Calculated properties

Within DD-RSH-CAM, HfGa2MgO6 (space group R3) is found to have a computed widest gap near the Fermi level of 6.750 eV and a computed gap between filled and empty levels of 6.750 eV.

A neutral Co vacancy in Na2AuCoO4 (space group Amm2) (32-atom cell) was studied in HSE06 (remark: not the ground state; doubtful), where its computed widest gap near the Fermi level equals 1.088 eV.

The neutral Cs vacancy (V_Cs) in IrPbCsH6 (space group P3m1) (72-atom cell) was studied in HSE06, where its computed widest gap near the Fermi level equals 1.003 eV, its computed gap between filled and empty levels equals 0.666 eV, its net spin moment of the cell equals 1 μB and its largest spin moment on one atom equals 0.103 μB.

The neutral Te vacancy (V_Te) (site 2 of 4) in a sheet of ReTe2 (36-atom cell) was studied in LDA, where its computed widest gap near the Fermi level equals 0.384 eV and its computed gap between filled and empty levels equals 0.384 eV.

A neutral interstitial C atom (C_i) in AuSr8As5 (space group I-4) (28-atom cell) was studied in RS-DDH, where its computed widest gap near the Fermi level equals 0.872 eV and its computed gap between filled and empty levels equals 0.872 eV.

Within LDA, AlCl3 (space group R-3) is found to have a computed widest gap near the Fermi level of 5.243 eV and a computed gap between filled and empty levels of 5.243 eV.

A substitutional Ir impurity at the Nb site (Ir_Nb) in NbLa3O7 (space group Cmcm) (1 in 4) was studied in HSE06, where its computed widest gap near the Fermi level equals 1.606 eV, its computed gap between filled and empty levels equals 1.297 eV, its net spin moment of the cell equals 2 μB and its largest spin moment on one atom equals 1.074 μB. As measured, undoped NbLa3O7 (phase not stated) has a band gap of 3.9 eV (powder).

Within r2SCAN, SnZrSr2O6 (space group P21/c) is found to have a computed widest gap near the Fermi level of 4.865 eV and a computed gap between filled and empty levels of 4.865 eV.

In2ScRbCl6 (space group R3) was studied in LDA, where its computed widest gap near the Fermi level equals 2.766 eV and its computed gap between filled and empty levels equals 2.766 eV.

Within r2SCAN, InGa5P6 (space group P-4m2) is found to have a computed widest gap near the Fermi level of 1.761 eV and a computed gap between filled and empty levels of 1.761 eV.

Within HSE06, a substitutional Hg impurity at the Tl site (Hg_Tl) in InTlNa2S4 (space group P2/m) (1 in 4) is found to have a computed widest gap near the Fermi level of 0.768 eV, a computed gap between filled and empty levels of 0.605 eV, a net spin moment of the cell of 1 μB and a largest spin moment on one atom of 0.180 μB.

Within HSE06+D3(BJ), a substitutional Se impurity at the Br site (Se_Br) in ordered ScSBr0.5I0.5 (space group Pmm2) (1 in 4) is found to have a computed widest gap near the Fermi level of 1.319 eV, a computed gap between filled and empty levels of 1.075 eV, a net spin moment of the cell of 1 μB and a largest spin moment on one atom of 0.510 μB.